Computed values

Q: What does r²SCAN-D4/SMD//B3LYP-D4 give for the wet chemical oxidation of the Ge-Si bond in SiGe (cluster model GeH(SiH<sub>3</sub>)F-SiH<sub>3</sub>) by aqueous H<sub>2</sub>O<sub>2</sub> (3 additional explicit water molecules, 1 M etchant, stepwise oxidation, alternative to the lowest pathway found) (remark: this method missed its lab check; ωB97M-V's barriers for Ge and SiGe are far above those from measured etch rates)?
A: The activation free energy at 25 °C (largest rise from the reactants or any earlier minimum) is 73.9 kJ mol⁻¹.

Task: estimate the HSE06-D3//r²SCAN+rVV10 result for AlMe2Cl adsorbed on β-Si3N4(0001) with 6.0 OH and 6.0 NH per nm² (coverage 0.67 per nm², intact) (remark: not checked against measurements; the surface is metastable, as it has a lower form; a bond of the surface opens).
Answer: adsorption energy with respect to 1/2 (AlMe2Cl)2(g) -0.94 eV

Q: What does r²SCAN+rVV10//rev-vdW-DF2 give for cyclo[CH<sub>2</sub>CH<sub>2</sub>CH<sub>2</sub>CH<sub>2</sub>CH<sub>2</sub>CH<sub>2</sub>CHCH]_ads → cyclo[CH<sub>2</sub>CH<sub>2</sub>CH<sub>2</sub>CHCH<sub>2</sub>CH<sub>2</sub>CHCH]_ads + H_ads at the ruthenium (0001) surface (remark: not checked against measurements)?
A: The ΔE<sub>rxn</sub> (species adsorbed separately) is -0.19 eV.

Task: estimate the LAK + Boltzmann transport with a constant relaxation time result for hexagonal LaZn<sub>5</sub> in #191 (DFT-r2SCAN optimised crystal structure) (remark: the same calculation in r2SCAN missed its lab check on Hall coefficients for a constant mean free path).
Answer: ordinary R<sub>H</sub> at 295 K (H ∥ a, low-field limit, negative if electron-like) 4.22 ×10⁻¹⁰ m³/C, ordinary part of the weak-field Hall coefficient at 295 K for H//c (R<sub>H</sub> < 0 if electron-like) 10.0 ×10⁻¹⁰ m³/C and ordinary Hall coefficient R<sub>0</sub> in the weak-field limit at 295 K, averaged over directions (negative for electron-like carriers) 6.15 ×10⁻¹⁰ m³/C